Simulation summary

Compound & Symmetry & Method & Result \\
\hline
Mg4ZrTa3N8 & R-3m & r2SCAN & plasma frequency 4.74 eV; rms Fermi velocity 6.34 ×10⁵ m/s; resistivity times mean free path 14.4 ×10⁻¹⁶ Ω m²; lowest plasma frequency 2.78 eV; highest plasma frequency 5.46 eV; resistivity times mean free path along best axis 11.0 ×10⁻¹⁶ Ω m² \\
Ga2Zn10Ca & Fmmm, orthorhombic & r2SCAN & plasma frequency 5.81 eV; rms Fermi velocity 9.55 ×10⁵ m/s; resistivity times mean free path 15.1 ×10⁻¹⁶ Ω m²; lowest plasma frequency 5.09 eV; highest plasma frequency 6.94 eV; resistivity times mean free path along best axis 11.3 ×10⁻¹⁶ Ω m² \\
Hf3GeN2 & P63/mmc & r2SCAN & plasma frequency 4.50 eV; rms Fermi velocity 6.14 ×10⁵ m/s; resistivity times mean free path 15.6 ×10⁻¹⁶ Ω m²; lowest plasma frequency 4.44 eV; highest plasma frequency 4.53 eV; resistivity times mean free path along best axis 15.2 ×10⁻¹⁶ Ω m² \\
Al5Ni2Zr & I4/mmm, tetragonal & r2SCAN & plasma frequency 4.21 eV; rms Fermi velocity 5.81 ×10⁵ m/s; resistivity times mean free path 16.7 ×10⁻¹⁶ Ω m²; lowest plasma frequency 2.90 eV; highest plasma frequency 4.74 eV; resistivity times mean free path along best axis 13.3 ×10⁻¹⁶ Ω m² \\
ZrHfS & C2/m, monoclinic & r2SCAN & plasma frequency 3.14 eV; rms Fermi velocity 5.32 ×10⁵ m/s; resistivity times mean free path 28.9 ×10⁻¹⁶ Ω m²; lowest plasma frequency 2.65 eV; highest plasma frequency 3.93 eV; resistivity times mean free path along best axis 20.7 ×10⁻¹⁶ Ω m² \\
AuTi2N & Cmcm, orthorhombic & r2SCAN & plasma frequency 2.96 eV; rms Fermi velocity 3.49 ×10⁵ m/s; resistivity times mean free path 21.8 ×10⁻¹⁶ Ω m²; lowest plasma frequency 2.40 eV; highest plasma frequency 3.57 eV; resistivity times mean free path along best axis 16.4 ×10⁻¹⁶ Ω m² \\
In4PtRuSr2 & Amm2, orthorhombic & r2SCAN & plasma frequency 3.85 eV; rms Fermi velocity 5.03 ×10⁵ m/s; resistivity times mean free path 17.7 ×10⁻¹⁶ Ω m²; lowest plasma frequency 2.67 eV; highest plasma frequency 4.65 eV; resistivity times mean free path along best axis 12.1 ×10⁻¹⁶ Ω m² \\
Ti4HfSe8 & R-3m, rhombohedral & r2SCAN & plasma frequency 2.18 eV; rms Fermi velocity 3.07 ×10⁵ m/s; resistivity times mean free path 35.8 ×10⁻¹⁶ Ω m²; lowest plasma frequency 1.55 eV; highest plasma frequency 2.43 eV; resistivity times mean free path along best axis 29.2 ×10⁻¹⁶ Ω m² \\
Zn3RuLa2 & R-3m, rhombohedral & r2SCAN & plasma frequency 4.16 eV; rms Fermi velocity 4.00 ×10⁵ m/s; resistivity times mean free path 12.4 ×10⁻¹⁶ Ω m²; lowest plasma frequency 3.54 eV; highest plasma frequency 4.44 eV; resistivity times mean free path along best axis 11.4 ×10⁻¹⁶ Ω m² \\
Ga2ZnAg3 & Pmmn, orthorhombic & r2SCAN & plasma frequency 6.87 eV; rms Fermi velocity 10.7 ×10⁵ m/s; resistivity times mean free path 11.6 ×10⁻¹⁶ Ω m²; lowest plasma frequency 6.47 eV; highest plasma frequency 7.46 eV; resistivity times mean free path along best axis 10.2 ×10⁻¹⁶ Ω m² \\
La2Ca4As3O2 & I4/mmm, tetragonal & r2SCAN & plasma frequency 2.07 eV; rms Fermi velocity 3.64 ×10⁵ m/s; resistivity times mean free path 44.8 ×10⁻¹⁶ Ω m²; lowest plasma frequency 0.13 eV; highest plasma frequency 2.53 eV; resistivity times mean free path along best axis 29.9 ×10⁻¹⁶ Ω m² \\
GaRh & P2_13, cubic & r2SCAN & plasma frequency 1.17 eV; rms Fermi velocity 2.05 ×10⁵ m/s; resistivity times mean free path 81.5 ×10⁻¹⁶ Ω m² \\